formula & symmetry & case & method & remark & mean bond length d_Li–Si from the defect Li to its 3 nearest Si atoms (64-atom host supercell, 1×1×1 k-mesh) [Å] \\
\hline
diamond cubic Si & Fd-3m & Pt on Si's site next to interstitial Li, charge +1, C3v symmetry & RPBE at r2SCAN's lattice & the ground state's spin is unsure & 2.433 \\